Calculated properties

Within r2SCAN+rVV10, a surface O atom (bonded to H, and to O of the adsorbate; 0.2 Å above the adsorbate-free surface's top heavy atom) beside reacted atomic O (turned into HO2 (with OH from the slab, on Ga)) on (010) β-Ga₂O₃ hydroxylated to 5.8 bridging and 5.8 terminal OH/nm² (coverage 0.73 per nm²) (remark: other products may be lower) is found to have an O–H bond length of 0.97 Å and an O–O(adsorbate) bond length of 1.46 Å.
Within ωB97X-D3(BJ), CoCl₂ + SiH₂Cl₂ → CoHCl + SiHCl₃ (gas-phase ligand exchange) is found to have a Co–Cl bond distance (reacting bond, first reactant) of 2.09 Å, a MBO of the reacting Co–Cl bond in reactant 1 of 1.13, a Hirshfeld charge of Co in the first reactant of 0.44 e, a d(Si–H) of the reacting bond in the second reactant of 1.47 Å, a BO_Mayer(Si–H) of the reacting bond in reactant 2 of 0.94 and a Hirshfeld charge on Si in the second reactant of 0.35 e.
Within HSE06 on r2SCAN geometries, an O atom (neighbours Zn at 1.94 Å (which has 3 O), Zn at 2.01 Å (4 O), Zn at 2.02 Å (4 O), Zn at 2.15 Å (4 O); 1.52 Å from the defect) at an O vacancy (charge +2; the missing O was bonded to 4 Zn; nearest metals Zn at 1.8 Å, Zn at 1.9 Å, Zn at 2.0 Å, Zn at 2.1 Å and Zn at 3.0 Å) in non-crystalline In-Zn oxide of metal composition In:Zn = 1:3 (remark: such values missed their lab check; a learned potential made the glass) is found to have a ¹⁷O quadrupolar coupling constant C_Q of 2.16 MHz and an electric-field-gradient (EFG) asymmetry η of 0.34.
a short-circuited Rh(111)/Hf₀.₅Zr₀.₅O₂(111)/Rh(111) capacitor with the film in the ferroelectric Pca2_1 phase (6 cation planes thick, ordered alloy, fcc Rh strained to fit the film, abrupt single-domain model, polarization counted from cubic fluorite, with 1/2 O added and 1/2 H added for each outermost cation at its top interface, polarized toward the top interface, at the interface that the polarization points toward) was studied in r2SCAN+rVV10 (remark: not checked against measurements), where its areal density of O-H bonds equals 2.2 per nm², its shortest length of O-H bonds equals 1.00 Å and its mean length of O-H bonds equals 1.00 Å.
Within rev-vdW-DF2//r2SCAN+rVV10, the reaction N-Ta(NtBu)(NEt2)2* + N2H4 → N-Ta(NtBu)(NEt2)(NHNH2)* + HNEt2 (co-reactant's ligand exchange; following N-H* + Ta(NtBu)(NEt2)3 → N-Ta(NtBu)(NEt2)2* + HNEt2; the grafted Ta is bonded to one NH of the surface) on β-Si₃N₄(0001) functionalized with 6.0 NH₂ and 6.0 NH per square nanometer (1.50 nm² cell) (remark: not checked against measurements; includes a rearrangement after desorption) is found to have a ΔE for desorption of the volatile product of -0.34 eV.
one Br atom on free-standing graphene with a six-atom hole (one ring) whose 6 rim atoms each carry one H was studied in r2SCAN+rVV10 (remark: r2SCAN+rVV10 missed the one such barrier measured; the atom probably desorbs more easily than it passes), where its permeation barrier across the sheet relative to the landing site equals 2.47 eV.
the reactant complex of the gas-phase abstraction Rh(EtCp)(CO)2 + Cl → Rh(cyclo[C(CHCH3)CHCHCHCH])(CO)2 + HCl (doublet) was studied in PW6B95-D3(BJ)//ωB97X-D3(BJ) (remark: not checked against measurements), where its ΔH_298 with respect to the isolated reactants equals -152.8 kJ mol⁻¹.
Y on the Ge site (YGe) in argutite (germanium dioxide) (charge 0, spin 1/2, about Cs symmetry, nucleus: Y with 8 O at 2.05 to 3.02 Å, part of the defect, 2.3 Å from the atom with the most spin) was studied in DD-PBE0 on HSE06 geometries (remark: the isotropic part lacks core polarization), where its isotropic HFCC of ⁸⁹Y equals 4.40 MHz and its ⁸⁹Y dipolar hyperfine coupling constant T (A∥ = A_iso + 2T) equals 0.25 MHz.